[DFT (PBE)] L12 TiZn3 [No. 221]: ρ = 6.719 g/cm³, average nearest-neighbor distance = 2.773 angstrom, a = 3.921 angstrom, ⟨d⟩ from the Ti site to its 12 NNs = 2.773 angstrom [experiment: a = 3.94 Å (cubic)]
[DFT (PBE)] Na4HgTl3 [No. 115]: ρ = 6.884 g/cm³, average nearest-neighbor distance = 3.266 angstrom, a = 5.342 angstrom, c-axis length = 7.656 angstrom, ⟨d⟩ from the Hg site to its 8 NNs = 3.260 angstrom